Simulation summary

[r²SCAN+D3(BJ)-ATM] K2BaMo2O8 (R-3m, rhombohedral) (remark: doubtful: it includes the strain energy of another functional's geometry): ΔHf = -2.5 eV per atom
[vdW-DF-cx] Zr2TiTe6 (R-3, rhombohedral) (remark: doubtful: it includes the strain energy of another functional's geometry): ΔHf = -0.8 eV per atom
[DFT (LDA)] MgCd3HgO5 (P1): ΔHf = -1.3 eV per atom
[PBEsol+D3] Cd5HgSe4Te2 (P3m1) (remark: doubtful: it includes the strain energy of another functional's geometry): ΔHf = -0.4 eV per atom